DFT results

NiRhO3 [R3c]
functional: r2SCAN
bulk elastic modulus: 229 GPa

La5RhTe4 [P63/mmc]
functional: r2SCAN+rVV10
ρ_calc: 6.73 g/cm3
signed distance to the hull of all other phases (positive above): 99 meV/atom
cohesive energy: 5.23 eV/atom
density of states at the Fermi energy: 0.56 per eV per atom

ordered CdSe0.75S0.25 [Pmn21]
functional: r2SCAN
net magnetic moment μ: 0.00 μB per atom

Mn1 Pd3(30-31) surface [P63/mmc]
functional: r2SCAN
vacuum work function: 4.70 eV

As2 Ge1 Sb2 Si1 [P3m1]
functional: r2SCAN
shear modulus of elasticity: 13 GPa
elastic modulus (E): 32 GPa

AgCuAl2S4 [I-42m]
functional: r2SCANh
computed band gap Eg: 2.55 eV

Cl2 F3 H1 O1 Sn2 [P1]
functional: r2SCAN+rVV10
ρ_calc: 4.13 g/cm3
signed distance to the hull of all other phases (positive above): 33 meV/atom
cohesive energy: 3.80 eV/atom

Mg2 O4 Pd1 [P1]
functional: HSE06
computed band gap Eg: 2.10 eV

La2 O7 Se2 Ti3(100) surface [Cmc21]
functional: r2SCAN
valence band maximum below the vacuum level: 6.34 eV

Cd4 N7 Ti8 [P4mm]
functional: r2SCAN
remark: the magnetic order is undecided
net magnetic moment μ: 0.02 μB per atom

N8 W7 [Ama2]
functional: r2SCAN
net magnetic moment μ: 0.00 μB per atom

Cs2 O9 Zr4 [R-3m]
functional: r2SCAN+rVV10
ρ_calc: 4.81 g/cm3
cohesive energy: 6.71 eV/atom

B2 ScCo
functional: r2SCAN
net magnetic moment μ: 0.00 μB per atom

Ac1 La1 O2 S1 [P3m1]
functional: r2SCAN+rVV10
ρ_calc: 6.88 g/cm3
cohesive energy: 6.83 eV/atom

Li1 O3 Pa1 [R-3m]
functional: r2SCAN+rVV10
heat of formation: -3.43 eV/atom

antiperovskite Ni3InC
functional: r2SCAN
ρ_calc: 8.90 g/cm3
signed distance to the hull of all other phases (positive above): 48 meV/atom
cohesive energy: 4.84 eV/atom
density of states at the Fermi energy: 0.42 per eV per atom

O48 Sn15 Te1 Ti8 [Cmm2]
functional: HSE06
computed band gap Eg: 2.38 eV

La4 Mo6 O23 Te1 [P1]
functional: r2SCANh
V/N: 15.7 A^3/atom

MgGa2Se4 [R-3m]
functional: HSE06+D3
net magnetic moment μ: 0.00 μB per atom

Ca4 Li2 Si1 Te3 [Pmmn]
functional: HSE06
computed band gap Eg: 1.34 eV

Ca2 Cl1 N2 Nd1 [P-3m1]
functional: HSE06
remark: 4f levels left out
computed smallest direct band-gap energy Eg,dir: 2.15 eV
computed band gap with SOC: 2.11 eV

Ba1 Be1 Ca7 Mn15 P16 [P3m1]
functional: r2SCAN
bulk elastic modulus: 64 GPa

Ga7 Te10 [R32]
functional: r2SCAN+rVV10
ρ_calc: 5.48 g/cm3
signed distance to the hull of all other phases (positive above): -2 meV/atom
cohesive energy: 3.11 eV/atom

AgBiS2 (silver bismuth sulfide) [R-3m]
functional: DD-RSH-CAM with spin-orbit coupling
computed excess of the smallest direct bandgap over the fundamental bandgap at the DD-RSH-CAM level: 0.62 eV

Mg1 N2 Ta1 [P63/mmc]
functional: r2SCAN
remark: the magnetic order is undecided
highest magnetic moment on any atom: 0.25 μ_B
μ_0M_s: 0.20 T
magnitude of the spin polarization at the Fermi level: 61 %
E(lowest non-FM order) − E(FM): 1 meV per magnetic atom

Co3 Ga4 Mn1 [Im-3m]
functional: OFR2
computed band gap Eg: 0.00 eV

Ga1 Ni1 [Cmcm]
functional: r2SCAN
computed band gap Eg: 0.00 eV

HfAs2 (hafnium diarsenide) [Pnma], (210)-oriented surface
functional: r2SCAN
surface energy γ: 0.97 J m-2

Hg1 La1 Pt4(110) surface [F-43m]
functional: LDA
vacuum work function: 4.64 eV

hexagonal manganese telluride(10-11) surface
functional: r2SCAN
remark: may be polar
surface energy γ: 0.57 J m-2

In4 Sn1 Te4 [Pa-3]
functional: r2SCAN+rVV10
net magnetic moment μ: 0.00 μB per atom

full-Heusler Ni2TiIn(311) surface, no spin
functional: r2SCAN
surface energy γ: 1.98 J m-2